Computed values

- TiTaRuAl5 [P4/mmm]: HSE06 mean density of states in a window of roughly ±0.4 eV centred on EF 0.440 states/eV per atom
- trigonal Ba3LaO9Ta2 [P-3m1]: optB86b-vdW mean density of states in a window of roughly ±0.4 eV centred on EF 0.216 states/eV per atom
- tetragonal Hf3Si2 [P4/mbm]: r²SCAN+SOC mean density of states in a window of roughly ±0.4 eV centred on EF 0.621 states/eV per atom
- orthorhombic CaIrMg2 [Cmcm]: r²SCAN mean density of states in a window of roughly ±0.4 eV centred on EF 0.408 states/eV per atom
- hexagonal AuGeHf4N2 [P-6m2]: r²SCAN mean density of states in a window of roughly ±0.4 eV centred on EF 0.368 states/eV per atom
- trigonal AlAs2B7P6 [P3m1]: PBEsol mean density of states in a window of roughly ±0.4 eV centred on EF 0.165 states/eV per atom
- orthorhombic P2W [Cmc2_1], bismuth-on-tungsten substitution (Bi(W)), 1/12 substitution: r²SCAN mean density of states in a window of roughly ±0.4 eV centred on EF 0.227 states/eV per atom
- L12 AuCu3 [Pm-3m], Mg substituting for Cu, 4.17% Mg: PBEsol (remark: doubtful) mean density of states in a window of roughly ±0.4 eV centred on EF 0.303 states/eV per atom
- tetragonal Pd5SSc [P4/mmm]: PBEsol mean density of states in a window of roughly ±0.4 eV centred on EF 0.404 states/eV per atom
- cubic Al4SrY [F-43m]: HSE06 mean density of states in a window of roughly ±0.4 eV centred on EF 0.438 states/eV per atom
- monoclinic B2Ni3Pt2 [C2/m]: vdW-DF2 mean density of states in a window of roughly ±0.4 eV centred on EF 0.573 states/eV per atom
- hexagonal N5Ta3W2 [P-6m2], neutral antisite tantalum on the tungsten sublattice (Ta(W)), calculated in a cell of 40 atoms: BEEF-vdW mean density of states in a window of roughly ±0.4 eV centred on EF 0.340 states/eV per atom
- rock salt NSc, neutral vacant nitrogen site (Va(N)), calculated in a cell of 32 atoms: r²SCAN mean density of states in a window of roughly ±0.4 eV centred on EF 0.104 states/eV per atom
- Zr3W3Al2C4 [P3m1], Ti substituting for Zr (site 2 of 3), 1 in 12: r²SCAN+SOC mean density of states in a window of roughly ±0.4 eV centred on EF 0.398 states/eV per atom
- cubic NbNi2Sn [Fm-3m], neutral vacant nickel site (Va(Ni)), calculated in a cell of 32 atoms: r²SCAN+rVV10 mean density of states in a window of roughly ±0.4 eV centred on EF 0.599 states/eV per atom
- monoclinic MgN6Sc5 [C2/m]: r²SCAN mean density of states in a window of roughly ±0.4 eV centred on EF 0.346 states/eV per atom
- rhombohedral Au3Ni3Te8 [R-3m], iron-on-gold substitution (Fe(Au)) (4-fold site), 1/6 substitution: r²SCAN (remark: doubtful) mean density of states in a window of roughly ±0.4 eV centred on EF 0.568 states/eV per atom, spin polarization near EF 11.22 %, net magnetic moment of the simulation cell (spin only) 0.509 μB, largest single-site spin moment (m_max) 3.130 μB
- cubic InMnV6 [Pm-3], copper-on-manganese substitution (Cu(Mn)), 1/4 substitution: r²SCAN+rVV10 mean density of states in a window of roughly ±0.4 eV centred on EF 1.000 states/eV per atom
- tetragonal Ca2Ge3NiPt4 [P-4m2], neutral antisite germanium on the platinum sublattice (Ge(Pt)) (site 3 of 3), calculated in a cell of 30 atoms: HSE06 mean density of states in a window of roughly ±0.4 eV centred on EF 0.423 states/eV per atom
- W3Ta3Al2 [Pmm2]: r²SCAN+SOC mean density of states in a window of roughly ±0.4 eV centred on EF 0.789 states/eV per atom
- tetragonal In9LaY2 [P4/mmm]: optB88-vdW mean density of states in a window of roughly ±0.4 eV centred on EF 0.446 states/eV per atom
- orthorhombic IrRhRuZr [Pmmm]: LDA mean density of states in a window of roughly ±0.4 eV centred on EF 0.995 states/eV per atom
- Zr5Ti3N8 [P4/mmm]: r²SCAN+SOC mean density of states in a window of roughly ±0.4 eV centred on EF 0.373 states/eV per atom
- orthorhombic ordered CaPd2Ge1.5Si0.5 [C222], hafnium-on-calcium substitution (Hf(Ca)), 1/6 substitution: HSE06 mean density of states in a window of roughly ±0.4 eV centred on EF 0.355 states/eV per atom
- Ti2MoRh9 [P4/mmm], neutral Rh vacancy (site 3 of 4), 48-atom cell: optB88-vdW mean density of states in a window of roughly ±0.4 eV centred on EF 0.776 states/eV per atom
- tetragonal Ge2Ni2PdSi [P4mm], neutral vacant germanium site (Va(Ge)) (next to 4 Ni, 4 Pd and 1 Si), calculated in a cell of 24 atoms: LDA mean density of states in a window of roughly ±0.4 eV centred on EF 0.504 states/eV per atom
- monoclinic Au2Ni4Si7 [C2/m]: r²SCAN+SOC mean density of states in a window of roughly ±0.4 eV centred on EF 0.176 states/eV per atom
- hexagonal Sb3Sc10Te3 [P-62m], bismuth-on-scandium substitution (Bi(Sc)) (next to 3 Sb, 2 Sc and 3 Te), 1/20 substitution: r²SCAN mean density of states in a window of roughly ±0.4 eV centred on EF 0.758 states/eV per atom
- tetragonal MoNb5Sn2 [P-4m2], vanadium-on-niobium substitution (site 1 of 2), 5% V-doped: r²SCAN+D3(BJ)-ATM mean density of states in a window of roughly ±0.4 eV centred on EF 0.933 states/eV per atom
- Co2AgCu [P3m1]: PBEsol mean density of states in a window of roughly ±0.4 eV centred on EF 0.775 states/eV per atom, spin polarization near EF -53.52 %, largest single-site spin moment (m_max) 1.713 μB
- L12 Ni3Si, gold-on-silicon substitution (Au(Si)), 25% Au-doped: r²SCAN mean density of states in a window of roughly ±0.4 eV centred on EF 0.780 states/eV per atom, spin polarization near EF -40.28 %, net magnetic moment of the simulation cell (spin only) 2.836 μB, largest single-site spin moment (m_max) 0.265 μB
- TaWMo14 [P4/mmm], neutral Ta-on-Mo antisite (site 5 of 5), 32-atom cell: r²SCAN mean density of states in a window of roughly ±0.4 eV centred on EF 0.511 states/eV per atom